Computed values

## intermetallic MnAu7 [I4/mmm, tetragonal], neutral V_Au (site 2 of 3), 32-atom cell
PBEsol+DMFT results
largest persistent d-electron local moment in the paramagnet: 3.953 Bohr magnetons
maximum equal-time d-shell moment: 4.022 Bohr magnetons

## magnesium zinc sulfide (MgZn3S4) [Pmm2, orthorhombic], Se_S (next to 2 Mg and 2 Zn), 1 in 16
LDA results
remark: doubtful: it includes the strain energy of another functional's geometry
substitution energy E_sub: 0.60 eV